Crystal	Case	Method	Remark	Result
C-doped AlP (F-43m, 3.8×10²⁰ cm⁻³, 1.56% of P sites substituted)	periodic charge-neutral doping, pristine r2SCAN lattice constants, SOC not included	TASK on r2SCAN geometries	the same calculation in HSE06 missed its lab check	computed band gap change of the undoped host at the same hole concentration in a jellium background 0.015 eV; optical effective mass of the undoped host with the same number of holes in a jellium background 0.619 m0; unscreened plasma frequency ħω_p (undoped host, same hole density, compensating jellium) 0.920 eV
InAlP2 (P-4m2) with a substitutional Be concentration of 3.4×10²⁰/cm³ (3.12% of In lattice sites)	ordered alloy, periodically repeated neutral dopants, lattice constants fixed at the undoped r2SCAN values, no SOC	DFT (r2SCAN)	the same calculation in HSE06 missed its lab check	computed band gap change of the undoped host at the same hole concentration in a jellium background 0.014 eV; optical effective mass of the undoped host with the same number of holes in a jellium background 0.590 m0; unscreened plasma frequency ħω_p (undoped host, same hole density, compensating jellium) 0.892 eV
Ce-doped cubic SrTiO3 (Pm-3m) with 6.25% of the Sr sites substituted (1.0×10²¹ cm⁻³)	periodic charge-neutral doping, pristine r2SCAN lattice constants, SOC not included	DFT (r2SCAN)	the same calculation in HSE06 missed its lab check; forms that distort the whole host were lower	computed band-gap change ΔEg for jellium electron doping of the pure host to the same carrier concentration 0.088 eV; electron optical effective mass (undoped host, same electron concentration, jellium background) 0.740 m0; unscreened plasma frequency of the undoped host with the same number of electrons in a jellium background 1.40 eV
cubic ZnS:I (F-43m) with I_S on 3.12% of S sites, 8.0×10²⁰ cm⁻³	periodic charge-neutral doping, pristine r2SCAN lattice constants, SOC not included	HSE06 on r2SCAN geometries	this method missed its lab check	computed band-gap change ΔEg for jellium electron doping of the pure host to the same carrier concentration -0.094 eV
AlSb (F-43m) with Be on 6.25% of the Al sites (1.1×10²¹ cm⁻³)	periodic array of neutral dopants, at the undoped r2SCAN+rVV10 lattice, no spin-orbit coupling	LAK on r2SCAN geometries	the same calculation in HSE06 missed its lab check	computed band gap change of the undoped host at the same hole concentration in a jellium background 0.028 eV; optical effective mass of the undoped host with the same number of holes in a jellium background 0.449 m0; unscreened plasma frequency ħω_p (undoped host, same hole density, compensating jellium) 1.81 eV
BP (F-43m) with a substitutional selenium concentration of 1.3×10²¹ cm⁻³ (3.12% of the phosphorus sublattice)	periodic charge-neutral doping, pristine r2SCAN lattice constants, SOC not included	LAK on r2SCAN geometries	the same calculation in HSE06 missed its lab check	computed band-gap change ΔEg for jellium electron doping of the pure host to the same carrier concentration -0.011 eV; electron optical effective mass (undoped host, same electron concentration, jellium background) 0.416 m0; unscreened plasma frequency of the undoped host with the same number of electrons in a jellium background 2.11 eV
Sb-doped CdTe (F-43m, 9.0×10²⁰ cm⁻³, 6.25% of Te sites substituted)	neutral dopant repeated periodically, cell clamped at the dopant-free r2SCAN+rVV10 lattice, SO coupling ignored	DFT (r2SCAN)	the same calculation in HSE06 missed its lab check	computed band gap change of the undoped host at the same hole concentration in a jellium background 0.028 eV; optical bandgap increase of the undoped host with as many holes in a homogeneous neutralizing background 0.413 eV; optical effective mass of the undoped host with the same number of holes in a jellium background 0.644 m0; unscreened plasma frequency ħω_p (undoped host, same hole density, compensating jellium) 1.39 eV
ZnTe (F-43m) with I on 3.12% of the Te sites (5.6×10²⁰ cm⁻³)	periodic array of neutral dopants, at the undoped r2SCAN+rVV10 lattice, no spin-orbit coupling	DFT (r2SCAN)	the same calculation in HSE06 missed its lab check	computed band-gap change ΔEg for jellium electron doping of the pure host to the same carrier concentration -0.008 eV
Mo-site-doped 2H-MoTe2 (P63/mmc) with an atomic ratio V/(Mo + V) of 3.12% (4.1×10²⁰ cm⁻³)	layered bulk crystal, periodic neutral dopants, pristine r2SCAN+rVV10 cell, no SOC	r2SCAN on r2SCAN+rVV10 geometries	the same calculation in HSE06 missed its lab check	computed band gap change of the undoped host at the same hole concentration in a jellium background 0.004 eV
AlP (F-43m) with a substitutional tin concentration of 1.5×10²¹ cm⁻³ (6.25% of the aluminum sublattice)	periodic charge-neutral doping, pristine r2SCAN lattice constants, SOC not included	DFT (r2SCAN)	the same calculation in HSE06 missed its lab check	computed band-gap change ΔEg for jellium electron doping of the pure host to the same carrier concentration -0.021 eV; electron optical effective mass (undoped host, same electron concentration, jellium background) 0.455 m0; unscreened plasma frequency of the undoped host with the same number of electrons in a jellium background 2.15 eV
Si-doped GaSb (F-43m, 2.7×10²⁰ cm⁻³, 1.56% of Sb sites substituted)	neutral dopant repeated periodically, cell clamped at the dopant-free r2SCAN+rVV10 lattice, SO coupling ignored	LAK on r2SCAN geometries	the same calculation in HSE06 missed its lab check	computed band gap change of the undoped host at the same hole concentration in a jellium background -0.003 eV; optical bandgap increase of the undoped host with as many holes in a homogeneous neutralizing background 0.317 eV; optical effective mass of the undoped host with the same number of holes in a jellium background 0.311 m0; unscreened plasma frequency ħω_p (undoped host, same hole density, compensating jellium) 1.10 eV
Be-doped cubic BN (F-43m) with 3.12% of the B sites substituted (2.7×10²¹ cm⁻³)	periodic charge-neutral doping, pristine r2SCAN lattice constants, SOC not included	TASK on r2SCAN geometries	the same calculation in HSE06 missed its lab check	computed band gap change of the undoped host at the same hole concentration in a jellium background 0.058 eV; optical effective mass of the undoped host with the same number of holes in a jellium background 0.697 m0; unscreened plasma frequency ħω_p (undoped host, same hole density, compensating jellium) 2.29 eV
Zn2SnO4 (P4122) doped to 1.5×10²¹ cm⁻³ with H on the O sublattice (3.12% of sites)	supercell with periodic neutral dopants, first shell 3 Zn and 1 Sn, lattice vectors of the undoped host (r2SCAN), local symmetry 1, scalar-relativistic (no SOC)	LAK on r2SCAN geometries	the same calculation in HSE06 missed its lab check	computed band-gap change ΔEg for jellium electron doping of the pure host to the same carrier concentration -0.008 eV; absorption-edge upshift ΔE (undoped host + jellium, same electron concentration n) 1.353 eV; electron optical effective mass (undoped host, same electron concentration, jellium background) 0.465 m0; unscreened plasma frequency of the undoped host with the same number of electrons in a jellium background 2.14 eV